First-principles data

r2SCAN run on SSbSc3 (C2/c) finished: surface energy of the lowest termination of the easiest face = 0.81 J/m², work function of the lowest termination of the easiest face = 3.35 eV
r2SCAN+rVV10 run on NiSc2Si2 (C2/m) finished: surface energy of the lowest termination of the easiest face = 1.48 J/m², work function of the lowest termination of the easiest face = 3.26 eV
r2SCAN run on L21 AlMnPd2 finished: surface energy of the lowest termination of the easiest face = 1.42 J/m², work function of the lowest termination of the easiest face = 4.56 eV
r2SCAN run on Al7Hf (Fm-3m) finished: surface energy of the lowest termination of the easiest face = 0.93 J/m², work function of the lowest termination of the easiest face = 4.15 eV
r2SCAN run on Sc5Sb4S (I4/mmm) finished: surface energy of the lowest termination of the easiest face = 0.53 J/m², work function of the lowest termination of the easiest face = 4.10 eV
r2SCAN run on HfN6Ta3 (P2_1/m) finished: surface energy of the lowest termination of the easiest face = 1.09 J/m², work function of the lowest termination of the easiest face = 4.76 eV
r2SCAN run on Ti2CdN (P63/mmc) finished: surface energy of the lowest termination of the easiest face = 0.81 J/m², work function of the lowest termination of the easiest face = 4.57 eV
r2SCAN run on Mg2Rh3Sb (P-3m1) finished: surface energy of the lowest termination of the easiest face = 1.07 J/m², work function of the lowest termination of the easiest face = 4.47 eV
r2SCAN+rVV10 run on S4SiY5 (I4/m) finished: surface energy of the lowest termination of the easiest face = 0.89 J/m², work function of the lowest termination of the easiest face = 2.62 eV
r2SCAN+rVV10 run on ScRu2Sb (Fm-3m) finished: surface energy of the lowest termination of the easiest face = 1.61 J/m²
r2SCAN run on Ca4RhZn (F-43m) finished: surface energy of the lowest termination of the easiest face = 0.51 J/m², work function of the lowest termination of the easiest face = 2.74 eV
r2SCAN run on AlSb3Zr5 (P6_3/mcm) finished: surface energy of the lowest termination of the easiest face = 0.69 J/m²
r2SCAN run on AuRh2Zr (P4/mmm) finished: surface energy of the lowest termination of the easiest face = 1.38 J/m², work function of the lowest termination of the easiest face = 4.84 eV
r2SCAN run on MgN4Ti3 (Cmmm) finished: surface energy of the lowest termination of the easiest face = 1.21 J/m², work function of the lowest termination of the easiest face = 2.71 eV
r2SCAN run on NbSi2Zr2 (P4/mbm) finished: surface energy of the lowest termination of the easiest face = 1.96 J/m², work function of the lowest termination of the easiest face = 3.85 eV
r2SCAN run on Hf2Al3 (Fdd2) finished: surface energy of the lowest termination of the easiest face = 1.89 J/m²